r2SCAN+rVV10 gives NO adsorbed on bare monoclinic ZrO2(-111) (coverage 0.75 per nm², intact) a d_min(N_ads-Zr_surf) of 2.50 Å and a largest-magnitude change in N-O bond length on adsorption (signed) of -0.004 Å.